DFT results

## the reaction MoBr4* → MoBr3* + Br* on Mo(110) precovered with 5.3 Br per nm², 1.12 nm² cell
optB88-vdW//rev-vdW-DF2 results
remark: the same calculation in rev-vdW-DF2 missed its lab check on clean surfaces' barriers; it may split as it lands; the barrier may be too high, as the path starts above the reactants' lowest state; no saddle, and the path may rise further
peak energy of the proposed reaction pathway with respect to the adsorbed reactant: 0.51 eV

## aqueous-phase scission of the germanium–silicon bond in Ge(SiH₃)F₂-SiH₃ (a molecular model for SiGe) by the HF₂⁻ ion, microsolvated by 3 extra waters, 1 mol/L etchant, associative route
LC-ωPBE-D3(BJ)/SMD//B3LYP-D4 results
remark: this method missed its lab check; in ωB97M-V/SMD it lies below a neighboring minimum, so is no barrier from that side
ΔG(TS5) vs. separated reactants (2 H transfers, 25 °C): 141.9 kJ mol⁻¹

## LiGa (Fd-3m)
r2SCAN meta-GGA results
a: 6.172 Å
lab value: a = 6.2 Å (NaTl type)

## ionization of the monoanion [WO₂(C₂H₃O₂)(OH)₂(H₂O)]⁻ to the dianion [WO₂(C₂H₃O₂)(OH)₃]²⁻ and H⁺ in aqueous media, ligand, in any protonation state: acetate
ωB97M-V/C-PCM//B3LYP-D4 with no outer waters and a literature proton hydration energy results
remark: the same calculation in ωB97M-V/SMD missed its lab check
acidity constant pK_a at 25 °C: 13.2